Computed values

Task: estimate the DFT-LDA result for ordered Ga0.5Al0.5N (#8) (-1.6% biaxial strain in the (001) plane).
Answer: hole mass (harmonic mean over directions) 0.608 m_e

Task: estimate the DFT-LDA result for Mg3ZnSeTe3 (P3m1).
Answer: hole mass (harmonic mean over directions) 0.335 m_e

Task: estimate the BLYP+D3(BJ) result for Cd3SSeTe (#44).
Answer: hole mass (harmonic mean over directions) 0.179 m_e, shear modulus (Hill average) 11.04 GPa, Young's modulus (Hill average) 30.92 GPa, Poisson's ratio (Hill average) 0.400 and longitudinal speed of sound in a polycrystal 3.497 km/s

Task: estimate the DFT-LDA result for phosphorus(V) chloride (#129).
Answer: hole mass (harmonic mean over directions) 1.848 m_e

Task: estimate the DFT (r2SCAN) result for Zn3GeO4 (P1).
Answer: hole mass (harmonic mean over directions) 1.490 m_e and median energy of the optical transitions 6.787 eV

Task: estimate the mBEEF result for CuCNS (#186) (-3% uniaxial strain along [11-20]).
Answer: hole mass (harmonic mean over directions) 0.965 m_e

Q: What does DFT (PBEsol) give for ordered Sc0.25Ga0.5Al0.25N (#82)?
A: The hole mass (harmonic mean over directions) is 2.627 m_e, the shear modulus (Hill average) is 74.32 GPa, the Young's modulus (Hill average) is 195.7 GPa, the elastic constant C11 is 236.3 GPa and the elastic constant C12 is 145.4 GPa.

Q: What does DFT (PBEsol) give for Al5GaP5As (#25) (+2.25% shear strain between [001] and [010])?
A: The hole mass (harmonic mean over directions) is 0.318 m_e, the energy relative to the unstrained cell is 1.925 meV/atom and the shear stress is 1.319 GPa.

Q: What does DFT-LDA give for ordered Cd0.6Zn0.4S0.2Te0.8 (#8)?
A: The hole mass (harmonic mean over directions) is 0.139 m_e.

Q: What does DFT (r2SCAN) give for Ca2GeSb2 (#36)?
A: The hole mass (harmonic mean over directions) is 0.264 m_e.

Q: What does DFT (PBEsol) give for titanium palladium gallium antimonide (Ti2Pd2GaSb) (#40) (at 10 GPa)?
A: The hole mass (harmonic mean over directions) is 1.019 m_e.

Task: estimate the mBJ result for MnGeO2 (#36) (+2% biaxial strain in the (010) plane) (remark: doubtful).
Answer: hole mass (harmonic mean over directions) 2.251 m_e

Q: What does DFT (PBEsol) give for Li2TlGaSe4 (I-42m) (+1.5% shear strain between [001] and [110])?
A: The hole mass (harmonic mean over directions) is 0.323 m_e, the energy relative to the unstrained cell is 0.263 meV/atom and the shear stress is 0.225 GPa.

Task: estimate the DFT (PBEsol) result for calcium magnesium telluride (Ca4MgTe5) (#166) (at 1.5 GPa).
Answer: hole mass (harmonic mean over directions) 0.328 m_e

Q: What does DFT (PBEsol) give for Zn4O3S (I-42m) (-1.6% uniaxial strain along [110])?
A: The hole mass (harmonic mean over directions) is 0.381 m_e, the energy relative to the unstrained cell is 1.235 meV/atom and the uniaxial stress, positive in tension is -1.711 GPa.

Task: estimate the LAK result for RaCaScPO6 (#216) (on the lattice of RaCaScSbO6) (remark: doubtful).
Answer: hole mass (harmonic mean over directions) 1.631 m_e

Task: estimate the r²SCAN+D3(BJ) result for Mo3S4Se2 (Cm) (at 6 GPa).
Answer: hole mass (harmonic mean over directions) 0.587 m_e

Q: What does DFT (r2SCAN) give for SrBiFeNbO6 (#146) (remark: doubtful)?
A: The hole mass (harmonic mean over directions) is 5.559 m_e.

Q: What does DFT (r2SCAN) give for Sc2GeO5 (#15) (+1% uniaxial strain along [010]) (remark: doubtful)?
A: The hole mass (harmonic mean over directions) is 2.759 m_e.

Task: estimate the r²SCAN-L result for Cs2PtTeO6 (#164) (remark: doubtful).
Answer: hole mass (harmonic mean over directions) 7.151 m_e

Task: estimate the DFT (PBEsol) result for ordered PbS0.4Se0.2Te0.4 (#107).
Answer: hole mass (harmonic mean over directions) 0.258 m_e

Q: What does DFT (PBEsol) give for Ag3NbS2Se2 (#35)?
A: The hole mass (harmonic mean over directions) is 0.643 m_e, the shear modulus (Hill average) is 13.69 GPa, the Young's modulus (Hill average) is 35.35 GPa, the Poisson's ratio (Hill average) is 0.291 and the longitudinal speed of sound in a polycrystal is 3.077 km/s.

Q: What does LDA+SOC give for krypton (#225) (at 6 GPa)?
A: The hole mass (harmonic mean over directions) is 0.958 m_e.

Q: What does DFT (PBEsol) give for delafossite LaCuO2 (#166) (+0.8% biaxial strain in the (10-10) plane) (remark: doubtful)?
A: The hole mass (harmonic mean over directions) is 2.059 m_e.

Q: What does optB86b-vdW give for LiTaIrAl intermetallic (#216)?
A: The hole mass (harmonic mean over directions) is 0.279 m_e, the shear modulus (Hill average) is 101.5 GPa, the Young's modulus (Hill average) is 257.3 GPa, the elastic constant C11 is 267.9 GPa and the elastic constant C12 is 143.2 GPa.

Q: What does LDA+U give for magnesium indium vanadium oxide (Mg2InVO6) (#146)?
A: The hole mass (harmonic mean over directions) is 1.248 m_e.

Task: estimate the vdW-DF-cx result for C3H3IO2 (#64) (at 1.5 GPa).
Answer: hole mass (harmonic mean over directions) 2.250 m_e

Task: estimate the optB88-vdW result for SnSeO5 (#15) (remark: doubtful).
Answer: hole mass (harmonic mean over directions) 3.237 m_e

Task: estimate the r²SCAN+D3(BJ) result for As4SO7 (#2) (at 1.5 GPa) (remark: doubtful).
Answer: hole mass (harmonic mean over directions) 1.298 m_e

Task: estimate the r²SCAN+D4 result for C2N2Se (Cmce).
Answer: hole mass (harmonic mean over directions) 1.717 m_e

Q: What does DFT (PBEsol) give for ordered K0.5Na0.5SrCl3 (#146) (+2.25% uniaxial strain along [11-20], other dimensions held) (remark: doubtful)?
A: The hole mass (harmonic mean over directions) is 1.555 m_e.

Q: What does DFT (PBEsol) give for Mg2CdS2Te (#36) (remark: doubtful)?
A: The hole mass (harmonic mean over directions) is 0.518 m_e.